DFT-r2SCAN gives an Ir-on-Nb substitution (site 1 of 3) in orthorhombic Nb₅Si₃ in Fmmm, #69 (1 of 20 replaced) a N(E) within ~0.4 eV of EF of 0.437 states/eV per atom.
N12-SX gives cubic W₆PtAl in Pm-3, #200 a N(E) within ~0.4 eV of EF of 0.275 states/eV per atom.